First-principles data

derived from diffusion Monte Carlo on cohesion (with LDA's fixed nodes) and from the RPA on formation and cohesion (on r2SCAN's orbitals) predicts that AlSbO4 (P-42_1m) has a shortfall of the RPA's cohesive energy of 0.31 eV per atom.
derived from diffusion Monte Carlo on cohesion (with LDA's fixed nodes) and from the RPA on formation and cohesion (on r2SCAN's orbitals) gives Al2Be3C3 (R3m) a shortfall of the RPA's cohesive energy of 0.26 eV per atom.
derived from diffusion Monte Carlo on cohesion (with LDA's fixed nodes) and from the RPA on formation and cohesion (on r2SCAN's orbitals) gives Be2BO3F (R32) a shortfall of the RPA's cohesive energy of 0.29 eV per atom.
derived from diffusion Monte Carlo on cohesion (with LDA's fixed nodes) and from the RPA on formation and cohesion (on r2SCAN's orbitals) predicts that Al2CO (R-3m) has a shortfall of the RPA's cohesive energy of 0.32 eV per atom.
derived from diffusion Monte Carlo on cohesion (with LDA's fixed nodes) and from the RPA on formation and cohesion (on r2SCAN's orbitals) predicts that chalcopyrite MgSiAs2 has a shortfall of the RPA's cohesive energy of 0.14 eV per atom.
derived from diffusion Monte Carlo on cohesion (with LDA's fixed nodes) and from the RPA on formation and cohesion (on r2SCAN's orbitals) predicts that AsF5 (R32) has a shortfall of the RPA's cohesive energy of 0.27 eV per atom.
derived from diffusion Monte Carlo on cohesion (with LDA's fixed nodes) and from the RPA on formation and cohesion (on r2SCAN's orbitals) predicts that NaI (P6_3/mmc) has a shortfall of the RPA's cohesive energy of 0.09 eV per atom.
derived from diffusion Monte Carlo on cohesion (with LDA's fixed nodes) and from the RPA on formation and cohesion (on r2SCAN's orbitals) predicts that SiB5C (C2/m) has a shortfall of the RPA's cohesive energy of 0.41 eV per atom.
derived from diffusion Monte Carlo on cohesion (with LDA's fixed nodes) and from the RPA on formation and cohesion (on r2SCAN's orbitals) gives cristobalite-type BPO4 (I-4) a shortfall of the RPA's cohesive energy of 0.36 eV per atom.
derived from diffusion Monte Carlo on cohesion (with LDA's fixed nodes) and from the RPA on formation and cohesion (on r2SCAN's orbitals) predicts that SrBC2 (C2/m) has a shortfall of the RPA's cohesive energy of 0.36 eV per atom.
derived from diffusion Monte Carlo on cohesion (with LDA's fixed nodes) and from the RPA on formation and cohesion (on r2SCAN's orbitals) gives BeMgSe2 (I-42d) a shortfall of the RPA's cohesive energy of 0.16 eV per atom.
derived from diffusion Monte Carlo on cohesion (with LDA's fixed nodes) and from the RPA on formation and cohesion (on r2SCAN's orbitals) gives BN (F-43m) a shortfall of the RPA's cohesive energy of 0.34 eV per atom.
derived from diffusion Monte Carlo on cohesion (with LDA's fixed nodes) and from the RPA on formation and cohesion (on r2SCAN's orbitals) gives AlB3C3 (Pnma) a shortfall of the RPA's cohesive energy of 0.41 eV per atom.
derived from diffusion Monte Carlo on cohesion (with LDA's fixed nodes) and from the RPA on formation and cohesion (on r2SCAN's orbitals) gives Ca2SBr2 (Pnma) a shortfall of the RPA's cohesive energy of 0.28 eV per atom.
derived from diffusion Monte Carlo on cohesion (with LDA's fixed nodes) and from the RPA on formation and cohesion (on r2SCAN's orbitals) gives SrC2 (C2/m) a shortfall of the RPA's cohesive energy of 0.33 eV per atom.
derived from diffusion Monte Carlo on cohesion (with LDA's fixed nodes) and from the RPA on formation and cohesion (on r2SCAN's orbitals) predicts that LiF (P63/mmc) has a shortfall of the RPA's cohesive energy of 0.24 eV per atom.